First-principles data

Within r2SCAN+rVV10 on rescaled PBEsol geometries, NiSi2(335) surface (fluorite structure, unreconstructed, terrace ending in a whole Si-Ni-Si layer, vicinal to (111), lowest-energy edge termination in PBEsol at midway chemical potentials, whose least coordinated atom is Si with 5 neighbours, stoichiometric) (remark: not checked against measurements) is found to have a work function of 4.94 eV. Pd solute in TiAl3 (I4/mmm) (Δμi ≤ 0 and vacancy E_f ≥ 0 as the only bounds on the rich limits, no limits from other compounds) was studied in RPBE on r2SCAN geometries (remark: the same calculation in r2SCAN missed its lab check; this route is in doubt), where its equilibrium activation energy of diffusion by Al vacancies, from its most stable site (Ti-rich) equals 2.72 eV and its equilibrium activation energy of diffusion by Al vacancies, from its most stable site (Al-rich) equals 4.29 eV. Within r2SCAN+rVV10, the etch step (*N)2(*NH)Si(SH) + HF(g) + H2O(g) → (*N)2(*NH)SiF + H2O(g) + H2S(g) (HF replacing SH, with H2O as the proton's relay) on β-Si3N4(0001) with a mixed termination of 6.0 NH2 nm⁻² and 6.0 NH nm⁻² (simulation cell of 1.50 nm²) (remark: not checked against measurements; a lower adsorbed state, with the proton already passed, may exist) is found to have a co-adsorption energy of both molecules before reaction (negative if bound) of -1.17 eV. Within DD-r2SCAN + one-dimensional multiphonon theory with HSE06 coupling, a Si vacancy (VSi) in sinoite (Si2N2O) (total magnetization (μB): 1 for q = +1, 0 for q = 0) (remark: from an extrapolated curve; near or past the s-wave limit, so it only shows fast capture; such values missed their lab check badly, and real capture can be far faster) is found to have a direct multiphonon capture cross-section at 300 K (hole capture at charge 0) of 9.8e-17 cm². an isolated Zn atom on unsupported graphene with a tetravacancy centred on one C site, its three neighbours also missing was studied in HSE06+rVV10 on r2SCAN+rVV10 geometries (remark: the same calculation in r2SCAN+rVV10 missed its lab check; a lower path may be missing), where its energy relative to the free atom (at the transition state for passing through) equals 0.68 eV and its energy relative to an adatom on the pristine sheet (at the transition state for passing through) equals 0.83 eV. Within rev-vdW-DF2, the reaction MoI4(g) + 2 CH3OH(g) → Mo(s) + 2 HCHO(g) + 4 HI(g) (remark: this method missed its lab check, putting depositions too far uphill) is found to have an electronic reaction energy of 3.27 eV, a reaction free energy with each gas at 1 bar (200 °C) of 0.82 eV, a reaction free energy with each gas at 1 bar (300 °C) of 0.44 eV and a reaction free energy with each gas at 1 bar (400 °C) of 0.06 eV. A Si atom (in SiH3; bonded to 3 H, and to O of the surface) of reacted SiH4 (split into SiH3 (on O) and H (on Al)) on bare, unpassivated amorphous Al2O3 (adsorbate coverage of 0.90 per nm²) was studied in HSE06 ΔSCF on r2SCAN+rVV10 geometries (remark: its lab check passed, but had no case like this; one small patch, and a learned potential made the glass; other products may be lower), where its core-level Si 2p3/2 binding energy (from the vacuum level of the adsorbate-free surface, calibrated to one measured line) equals 107.39 eV. Within r2SCAN ΔSCF on r2SCAN+rVV10 geometries, an O atom (bonded to 2 Si of the surface) of reacted H2O2 (split into H2O (with no bond to the surface) and O (on Si)) on Si(100)-(2×1) with one NH2 and one H coadsorbed on each dimer in a non-alternating arrangement along the row (adsorbate coverage of 0.85 per nm²) (remark: not checked against measurements; other products may be lower) is found to have a core-level O 1s binding-energy shift (relative to O bonded to H and O in gaseous H2O2) of -5.35 eV, an initial-state part of the O 1s shift (relative to O bonded to H and O in gaseous H2O2) of -1.79 eV and a final-state (screening) part of the O 1s shift (relative to O bonded to H and O in gaseous H2O2) of -3.56 eV. Within PBEsol on rescaled r2SCAN geometries, a free-standing 0.21 nm thick (110) film of RuSi (Pm-3m) (1 atomic layer) (remark: not checked against measurements) is found to have an excess energy over the bulk crystal (0 K) of 1.751 eV/atom and an excess energy per nominal surface area (0 K) of 2.34 J/m². Within DD-PBE0 on HSE06 geometries, antisite N on the Ga sublattice (NGa) in GaN (charge -1, spin 1/2, about Cs symmetry, nucleus: Ga with 4 N at 1.93 to 2.14 Å, 3.08 Å from the atom with the most spin, mean of 2 alike) is found to have a quadrupole coupling eQVzz/h of ⁶⁹Ga of 24.1 MHz and a net spin on the atom (in its Voronoi cell) of 0.006 electrons. a neutral Cr atom interacting with a neutral Fe atom in vacuum (lowest-energy electronic solution found, head-on encounter, energy as ECM) was studied in scalar-relativistic CCSD(T) (remark: not checked against measurements; less sure, as one determinant describes the pair poorly), where its distance of closest approach (at 1 eV) equals 1.674 Å, its distance of closest approach (at 3 eV) equals 1.477 Å, its distance of closest approach (at 10 eV) equals 1.271 Å and its distance of closest approach (at 30 eV) equals 1.099 Å. The reaction PH3(g) → PH2* + H* (dissociative adsorption) at two bonded surface atoms (bare Ge and bare Ge) on Ge(110) surface with all other surface sites capped by H (A = 1.36 nm² per surface cell) was studied in transition-state theory on r2SCAN+rVV10 (remark: this method missed its lab check on barriers), where its log10 of the rate of crossing the barrier in s⁻¹ (from the gas at 1 Torr, per free site, 300 °C) equals 2.5, its log10 of the rate of crossing the barrier in s⁻¹ (from the gas at 1 Torr, per free site, 400 °C) equals 2.4, its log10 of the rate of crossing the barrier in s⁻¹ (from the gas at 1 Torr, per free site, 500 °C) equals 2.4, its log10 of the rate constant of crossing the barrier in s⁻¹ (from the adsorbed state, 300 °C) equals 5.8, its log10 of the rate constant of crossing the barrier in s⁻¹ (from the adsorbed state, 400 °C) equals 6.8 and its log10 of the rate constant of crossing the barrier in s⁻¹ (from the adsorbed state, 500 °C) equals 7.5. Within CCSD(T)//ωB97X-D3(BJ), the gas-phase dissociative ionization e⁻ + InClI → InI⁺ + Cl + 2 e⁻ (remark: not checked against measurements) is found to have a thermochemical threshold energy at 0 K of 10.72 eV. Within DLPNO-CCSD(T)/CBS//B3LYP-D4 plus ωB97M-V/SMD solvation, the hydrolytic cleavage in water of the silicon–chlorine bond on a halogen-etched silicon surface modeled as a Si(SiH3)3–Cl cluster (associative reaction in pure water with 3 more waters included explicitly) (remark: this method missed its lab check; the change with temperature is unreliable) is found to have a log10 of the Eyring rate per bond in s⁻¹ (80 °C, in pure water) of 5.8 and a log10 of the Eyring rate per bond in s⁻¹ (160 °C, in pure water) of 5.6. Cu on Al's site in zinc-blende AlAs (F-43m) (charge -2, no free-carrier scattering, 1e20 defects/cm³) was studied in PBEsol (partly with r2SCAN force constants) + T-matrix and Boltzmann transport (remark: the same calculation in r2SCAN missed its lab check on dopants that give free carriers; the defect's scattering is probably a little low), where its mean phonon-defect scattering rate from the force-constant change alone (0.5 THz) equals 0.0086 ns⁻¹, its mean phonon-defect scattering rate from the force-constant change alone (1 THz) equals 0.15 ns⁻¹, its mean phonon-defect scattering rate from the force-constant change alone (1.5 THz) equals 1.2 ns⁻¹, its mean phonon-defect scattering rate from the force-constant change alone (2 THz) equals 12 ns⁻¹, its mean phonon-defect scattering rate from the force-constant change alone (3 THz) equals 45 ns⁻¹ and its mean phonon-defect scattering rate from the force-constant change alone (4 THz) equals 43 ns⁻¹. Within r2SCAN+rVV10, the reaction O-H* + Zr(NMe2)4 → O-Zr(NMe2)3* + HNMe2 (Zr(NMe2)4 = tetrakis(dimethylamido)zirconium) on amorphous HfO2 with 6.7 OH per nm² (1.19 nm² cell) (remark: one patch of a glass that a learned potential made) is found to have a length of the new Zr-O bond in the product of 2.03 Å. The etch step *RuCl + *Cl → RuCl2(g) (the Ru is an adatom, and takes Cl from the terrace) on Ru(0001) with 4.0 Cl per nm² on its terrace (1.01 nm² cell) was studied in r2SCAN+rVV10 (remark: not checked against measurements; the open-shell product is less sure), where its reaction energy (to the separated products) equals 4.82 eV and its desorption energy of the gaseous product (from its lowest adsorbed form found) equals 5.02 eV. B1 YS (crystal structure from r2SCAN) was studied in LAK, where its product ρλ of resistivity and mean free path (constant mean free path) equals 10.0 ×10⁻¹⁶ Ω m². Within B3LYP-D4/C-PCM with no outer waters, aqueous [Ir(H2O)6]³⁺ (octahedral, singlet) is found to have a highest harmonic wavenumber of 3751 cm-1. the surface reaction C2H2_ads → CHC_ads + H_ads on HfN(100), Hf/N termination was studied in RPBE//rev-vdW-DF2 (remark: not checked against measurements; the program warned about an electronic state), where its reaction energy (each species adsorbed separately) equals 0.09 eV. Within TASK, an unsaturated bond on a Ga atom bonded to three N atoms, close to the interface of Si3N4 on the polar faces of GaN (distance from interface 1 0.6 Å, within GaN, (0001) Ga-face in contact with Si3N4) (remark: one site in one model; a metastable level in HSE06; the same calculation in HSE06 failed its lab check on Si and SiC) is found to have a transition level above valence band of GaN (+1/0) of 2.13 eV. an isolated pair of neutral He and Se atoms (lowest electronic state found, relative to the separate atoms) was studied in scalar-relativistic PBE0 (remark: not checked against measurements), where its interaction energy (1.3 Å apart) equals 3.338 eV, its interaction energy (1.4 Å apart) equals 2.487 eV, its interaction energy (1.5 Å apart) equals 2.007 eV, its interaction energy (1.6 Å apart) equals 1.743 eV, its interaction energy (1.8 Å apart) equals 1.348 eV and its interaction energy (2 Å apart) equals 0.701 eV. Within DFT-r2SCAN, magnesium- and titanium-codoped wurtzite AlN, with 8.33% and 8.33% of cation sites occupied, respectively ((0001) thin film under +2% biaxial strain, one quasirandom Al40Mg4Ti4N48 supercell) (remark: not checked against measurements) is found to have a static permittivity perpendicular to c (at fixed strain) of 8.97 and a static permittivity along c (at fixed strain) of 11.70. Within rev-vdW-DF2//r2SCAN+rVV10, HF adsorbed on hydroxylated MgO(111), with 13.1 bridging OH per nm² (coverage 1.09 per nm², reacted: split into F (on Mg) and OH2 (with OH from the surface, unbound), 1 F-H bond opened) (remark: not checked against measurements; other products may be lower) is found to have a reactive adsorption energy from the gas (negative if exothermic) of -1.48 eV.